Calculated properties

calcium- and silicon-codoped wurtzite AlN, with 4.17% and 4.17% of cation sites occupied, respectively, stress-free, one quasi-random Al44Ca2Si2N48 cell, single domain by HSE06 (remark: not checked against measurements) => piezoelectric constant e33 1.50 C/m², piezoelectric constant e31 -0.58 C/m², piezoelectric constant e15 -0.34 C/m², piezoelectric constant e31,f of a clamped film -1.05 C/m²
wurtzite GaN containing 16.7 at.% ytterbium relative to total cations, stress-free, one quasi-random Ga40Yb8N48 cell, single domain by PBEsol (remark: not checked against measurements) => piezoelectric constant e33 1.27 C/m², piezoelectric constant e31 -0.52 C/m², piezoelectric constant e15 -0.30 C/m², piezoelectric constant e31,f of a clamped film -1.03 C/m²
wurtzite AlN with Ga on 16.7% of the cation sites and Y on 16.7% of the cation sites, stress-free, one quasi-random Al32Ga8Y8N48 cell, single domain by PBEsol (remark: not checked against measurements) => piezoelectric constant e33 1.76 C/m², piezoelectric constant e31 -0.66 C/m², piezoelectric constant e15 -0.40 C/m², piezoelectric constant e31,f of a clamped film -1.40 C/m²
calcium- and silicon-codoped wurtzite Al0.75Sc0.25N, with 2.08% and 2.08% of cation sites occupied, respectively, stress-free, one quasi-random Al34Sc12SiCaN48 cell, single domain by r2SCAN (remark: not checked against measurements) => piezoelectric constant e33 2.08 C/m², piezoelectric constant e31 -0.66 C/m², piezoelectric constant e15 -0.29 C/m², piezoelectric constant e31,f of a clamped film -1.68 C/m²
wurtzite Al0.67Sc0.33N with substitutional Ti (2.08% of cations) and substitutional C (2.08% of anions), stress-free, one quasi-random Al31Sc16TiCN47 cell, single domain by HSE06 (remark: not checked against measurements) => piezoelectric constant e33 2.63 C/m², piezoelectric constant e31 -0.74 C/m², piezoelectric constant e15 -0.22 C/m², piezoelectric constant e31,f of a clamped film -2.50 C/m²
polar orthorhombic (Pca21) ZrO2, (101) film at +3% biaxial strain, single domain, axis 1 the long one and 3 along the polarization as counted from fluorite by LDA (remark: not checked against measurements; functionals disagree widely) => piezoelectric constant e33 -2.05 C/m²
wurtzite GaN containing 4.17 at.% boron relative to total cations, stress-free, one quasi-random Ga46B2N48 cell, single domain by HSE06 (remark: not checked against measurements) => piezoelectric constant e33 0.73 C/m², piezoelectric constant e31 -0.40 C/m², piezoelectric constant e15 -0.27 C/m², piezoelectric constant e31,f of a clamped film -0.58 C/m²
Pca21-phase ZrO2 doped with 3.12% Al and 3.12% Sc (cation-site basis) and containing 1.56% compensating O vacancies (O-site basis), stress-free, one quasi-random Zr30AlScO63 cell, single domain, axis 1 the long one and 3 along the polarization as counted from fluorite by r²SCAN+rVV10 (remark: not checked against measurements) => piezoelectric constant e33 -1.66 C/m², piezoelectric constant e31 -1.73 C/m², piezoelectric constant e32 -1.86 C/m², piezoelectric constant e15 -0.34 C/m², piezoelectric constant e24 0.76 C/m²
wurtzite AlN containing 8.33 at.% indium relative to total cations, (0001) film at +3% biaxial strain, one quasi-random Al44In4N48 cell, single domain by r²SCAN+rVV10 (remark: not checked against measurements) => piezoelectric constant e33 2.04 C/m², piezoelectric constant e31 -0.43 C/m², piezoelectric constant e15 -0.14 C/m², piezoelectric constant e31,f of a clamped film -1.17 C/m²
magnesium- and vanadium-codoped wurtzite AlN, with 8.33% and 4.17% of cation sites occupied, respectively, stress-free, one quasi-random Al42Mg4V2N48 cell, single domain by HSE06 (remark: not checked against measurements) => piezoelectric constant e33 1.55 C/m², piezoelectric constant e31 -0.57 C/m², piezoelectric constant e15 -0.28 C/m², piezoelectric constant e31,f of a clamped film -1.08 C/m²
polar Pca2₁ phase of HfO2 with 6.25 cat.% Lu and compensating vacancies on 1.56% of O sites, (001) film at 0% biaxial strain, one quasi-random Hf30Lu2O63 cell, single domain, axis 1 the long one and 3 along the polarization as counted from fluorite by PBEsol (remark: not checked against measurements) => piezoelectric constant e33 -1.21 C/m², piezoelectric constant e31 -1.30 C/m², piezoelectric constant e32 -1.28 C/m², piezoelectric constant e15 -0.18 C/m², piezoelectric constant e24 0.65 C/m²
polar Pca2₁ phase of ZrO2 with 6.25 cat.% Si, (111) film at 0% biaxial strain, one quasi-random Zr30Si2O64 cell, single domain, axis 1 the long one and 3 along the polarization as counted from fluorite by LDA (remark: not checked against measurements) => piezoelectric constant e33 -1.68 C/m², piezoelectric constant e31 -1.09 C/m², piezoelectric constant e32 -1.62 C/m², piezoelectric constant e15 -0.15 C/m², piezoelectric constant e24 1.01 C/m²
zinc- and niobium-codoped wurtzite GaN, with 4.17% and 2.08% of cation sites occupied, respectively, stress-free, one quasi-random Ga45Zn2NbN48 cell, single domain by r2SCAN (remark: not checked against measurements) => piezoelectric constant e33 0.75 C/m², piezoelectric constant e31 -0.40 C/m², piezoelectric constant e15 -0.27 C/m², piezoelectric constant e31,f of a clamped film -0.59 C/m²
polar Pca2₁ phase of ZrO2 with 6.25 cat.% La and compensating vacancies on 1.56% of O sites, (001) film at +1% biaxial strain, one quasi-random Zr30La2O63 cell, single domain, axis 1 the long one and 3 along the polarization as counted from fluorite by r²SCAN+rVV10 (remark: not checked against measurements) => piezoelectric constant e33 -1.95 C/m², piezoelectric constant e31 -2.23 C/m², piezoelectric constant e32 -2.02 C/m², piezoelectric constant e15 -0.45 C/m², piezoelectric constant e24 0.59 C/m²
polar orthorhombic (Pca21) Hf0.5Zr0.5O2, (001) film at 0% biaxial strain, one quasi-random Hf16Zr16O64 cell, single domain, axis 1 the long one and 3 along the polarization as counted from fluorite by r²SCAN+rVV10 (remark: not checked against measurements) => piezoelectric constant e33 -1.52 C/m², piezoelectric constant e31 -1.60 C/m², piezoelectric constant e32 -1.65 C/m², piezoelectric constant e15 -0.24 C/m², piezoelectric constant e24 0.68 C/m²
wurtzite Al0.75Sc0.25N with substitutional Zn on 6.25% of cations, charge-compensated by N vacancies on 2.08% of the N sublattice, stress-free, one quasi-random Al33Sc12Zn3N47 cell, single domain by r²SCAN+rVV10 (remark: not checked against measurements) => piezoelectric constant e33 2.03 C/m², piezoelectric constant e31 -0.63 C/m², piezoelectric constant e15 -0.29 C/m², piezoelectric constant e31,f of a clamped film -1.65 C/m²
zinc- and germanium-codoped wurtzite AlN, with 8.33% and 8.33% of cation sites occupied, respectively, stress-free, one quasi-random Al40Zn4Ge4N48 cell, single domain by LDA (remark: not checked against measurements) => piezoelectric constant e33 1.51 C/m², piezoelectric constant e31 -0.63 C/m², piezoelectric constant e15 -0.37 C/m², piezoelectric constant e31,f of a clamped film -1.08 C/m²
wurtzite-type AlN, (0001) film at +1% biaxial strain, single domain by r2SCAN (remark: not checked against measurements) => piezoelectric constant e33 1.65 C/m², piezoelectric constant e31 -0.52 C/m², piezoelectric constant e15 -0.23 C/m², piezoelectric constant e31,f of a clamped film -1.00 C/m²
zinc- and silicon-codoped wurtzite AlN, with 16.7% and 16.7% of cation sites occupied, respectively, (0001) film at -1% biaxial strain, one quasi-random Al32Zn8Si8N48 cell, single domain by r2SCAN (remark: not checked against measurements) => piezoelectric constant e33 0.98 C/m², piezoelectric constant e31 -0.57 C/m², piezoelectric constant e15 -0.36 C/m², piezoelectric constant e31,f of a clamped film -0.83 C/m²
polar orthorhombic (Pca21) HfO2 with Al on 6.25% of the cation sites and compensating vacancies on 1.56% of the O sites, (001) film at 0% biaxial strain, one quasi-random Hf30Al2O63 cell, single domain, axis 1 the long one and 3 along the polarization as counted from fluorite by PBEsol (remark: not checked against measurements) => piezoelectric constant e33 -1.42 C/m², piezoelectric constant e31 -1.97 C/m², piezoelectric constant e32 -1.59 C/m², piezoelectric constant e15 -0.41 C/m², piezoelectric constant e24 0.85 C/m²
zinc- and silicon-codoped wurtzite AlN, with 8.33% and 8.33% of cation sites occupied, respectively, (0001) film at 0% biaxial strain, one quasi-random Al40Zn4Si4N48 cell, single domain by r²SCAN+rVV10 (remark: not checked against measurements) => piezoelectric constant e33 1.40 C/m², piezoelectric constant e31 -0.57 C/m², piezoelectric constant e15 -0.31 C/m², piezoelectric constant e31,f of a clamped film -0.97 C/m²
wurtzite AlN doped with 16.7% B on the cation sites, with the dopants aligned in continuous columns along the c axis, stress-free, Al40B8N48 cell, single domain by HSE06 (remark: not checked against measurements) => piezoelectric constant e33 1.52 C/m², piezoelectric constant e31 -0.56 C/m², piezoelectric constant e15 -0.22 C/m², piezoelectric constant e31,f of a clamped film -1.04 C/m²
beryllium- and tin-codoped wurtzite GaN, with 4.17% and 4.17% of cation sites occupied, respectively, stress-free, one quasi-random Ga44Be2Sn2N48 cell, single domain by HSE06 (remark: not checked against measurements) => piezoelectric constant e33 0.77 C/m², piezoelectric constant e31 -0.41 C/m², piezoelectric constant e15 -0.28 C/m², piezoelectric constant e31,f of a clamped film -0.60 C/m²
zinc- and silicon-codoped wurtzite GaN, with 4.17% and 4.17% of cation sites occupied, respectively, stress-free, one quasi-random Ga44Zn2Si2N48 cell, single domain by HSE06 (remark: not checked against measurements) => piezoelectric constant e33 0.76 C/m², piezoelectric constant e31 -0.42 C/m², piezoelectric constant e15 -0.29 C/m², piezoelectric constant e31,f of a clamped film -0.60 C/m²